Simulation summary

With r2SCAN, we obtain for the Sb_Te defect (site 2 of 2) in lanthanum yttrium indium telluride LaY2In3Te6 (C2/m) (1 in 18) a substitution energy of 1.32 eV.
Calculations on a neutral Ga vacancy (site 5 of 6) in Ga6Al2AsSb7 (P3m1) (48-atom cell, from the pure elements) with PBEsol yield a defect formation energy of 2.15 eV.
With PBE0, we obtain for CdCu2GeSe2Te2 (C2) a computed gap between filled and empty levels of 1.405 eV.
With HSE06, we obtain for a (001)-oriented surface of barium silver hafnium selenide BaAg2HfSe4 (I222) (12.8 Å film) a surface energy of 0.19 J/m².
Calculations on the intermetallic Fe5Ni6Cu (010) surface (Cmmm) (5.3 Å film) with PBEsol yield a net moment of 1.49 μB per atom.
Calculations on Ge substituting for P in Ga4PAs3 (P-4m2) (1 in 4) with LDA (remark: doubtful: it includes the strain energy of another functional's geometry) yield a substitution energy of 1.30 eV.
Calculations on the intermetallic WIr (110) surface (P4/mmm) (11.7 Å film) with HSE06 yield a work function of 4.77 eV.
Calculations on Ga2SSe2 (Imm2) with HSE06 yield a computed widest gap near the Fermi level of 2.373 eV and a computed gap between filled and empty levels of 2.373 eV.
With r2SCAN, we obtain for Sn6B3O9BrCl2 (R3) an energy of formation of -1.76 eV per atom.
Calculations on the HCdOF (100) surface (Pmn21) (12.1 Å film) with vdW-DF3-opt2 yield an ionization potential of 6.61 eV.
Calculations on the ordered K0.5Na0.5CdSb (11-20) surface (P-3m1) (9.6 Å film) with LDA (remark: doubtful: it includes the strain energy of another functional's geometry) yield a surface energy of 0.37 J/m².
Calculations on SrCu2SiS4 (I-42m) with LDA (remark: doubtful: it includes the strain energy of another functional's geometry) yield an energy of formation of -1.02 eV per atom.
Calculations on the intermetallic Ti2WCu4Al (010) surface (P21/m) (5.0 Å film) with r2SCAN yield a mean distance to the nearest neighbour of 2.504 Å, a distance between the film's outermost nuclei of 3.445 Å and a shortest distance between two atoms of 2.406 Å.
Calculations on the Ti_Sc defect (site 2 of 2) in ordered Sc0.8Ga0.2N (I4/mmm) (1 in 20) with PET-OMat-S (machine-learned potential) yield a substitution energy of 0.21 eV.
With PBEsol, we obtain for Br substituting for S in Ti3AgS6 (P-31c) (1 in 24) a density of states within about 0.4 eV of the Fermi level of 0.456 states/eV per atom.
Calculations on ordered Hf0.5Zr0.5O (P321) with PBEsol yield an energy of formation of -2.73 eV per atom.